Within r²SCAN+D3(BJ), In substituting for Si in SiTe2 [C2/c] (1 in 12) is found to have a substitution energy of -0.1 eV.
Pb substituting for Al in Hf2ZrAl [P4/mmm] (1 in 8) was studied in r²SCAN+SOC, where its substitution energy equals 0.6 eV.
Pd substituting for Pt in Pt2CuIn4 [R-3m] (1 in 8) was studied in DFT-PBEsol, where its substitution energy equals 0.2 eV.
Within DFT-r2SCAN, Cd substituting for Sn (site 5 of 5) in Y2Rh3Sn5 [P21] (1 in 20) is found to have a substitution energy of 1.0 eV.
Within PET-OMat-S (machine-learned potential), a calcium atom occupying a nickel lattice site (CaNi) in Cu3Au-type Ni$_{3}$In (site fraction 1/24) is found to have a substitution energy of 0.7 eV.
A calcium atom occupying a strontium lattice site (CaSr) (next to 4 Sn and 12 Zn) in Sr$_{2}$Zn$_{5}$Sn$_{3}$ [Cmm2] (site fraction 1/6) was studied in r²SCAN+SOC (remark: doubtful: it includes the strain energy of another functional's geometry), where its substitution energy equals 0.3 eV.
Within SevenNet-0 (machine-learned potential), a nitrogen atom occupying an oxygen lattice site (NO) (4-fold site) in Ba$_{2}$Sc$_{2}$O$_{5}$ [Cm] (site fraction 1/20) is found to have a substitution energy of 5.0 eV.
Ca substituting for Mg (site 1 of 2) in SrMg2Rh [R3m] (1 in 16) was studied in DFT-HSE06, where its substitution energy equals 0.4 eV.
Within MACE-MPA-0 (machine-learned potential), a zinc atom occupying an aluminum lattice site (ZnAl) in Ga$_{3}$AlP$_{2}$As$_{2}$ [P-4m2] (site fraction 1/4) is found to have a substitution energy of 0.7 eV.
Within DFT (LDA), Li substituting for Mg in MgZn3Si2O8 [Imm2] (1 in 4) (remark: doubtful: it includes the strain energy of another functional's geometry) is found to have a substitution energy of 2.6 eV.
Within DFT-HSE06, O substituting for N (site 4 of 6) in TiVW4N6 [Pm] (1 in 12) is found to have a substitution energy of 0.2 eV.
Sb substituting for S (site 3 of 3) in Ca6S5 [C2/m] (1 in 15) was studied in r²SCAN+D3(BJ), where its substitution energy equals 3.2 eV.
A molybdenum atom occupying a hafnium lattice site (MoHf) (site 2 of 3) in Hf$_{3}$Ti$_{3}$C$_{2}$N$_{4}$ [P3m1] (site fraction 1/12) was studied in r²SCAN+SOC, where its substitution energy equals 2.6 eV.
Within DFT-HSE06, a carbon atom occupying a nitrogen lattice site (CN) (next to 3 Mg and 3 Mo) in MgZnMo$_{2}$N$_{4}$ [P-3m1] (site fraction 1/16) is found to have a substitution energy of 2.7 eV.
Within DFT-HSE06, Pd substituting for Pt in Ca2Pt3Sn [R-3m] (1 in 12) (remark: doubtful: it includes the strain energy of another functional's geometry) is found to have a substitution energy of 0.2 eV.
A nitrogen atom occupying a sulfur lattice site (NS) (site 2 of 3) in Sn$_{4}$Ge$_{4}$S$_{3}$Se$_{5}$ [Pm] (site fraction 1/6) was studied in rVV10, where its substitution energy equals 2.5 eV.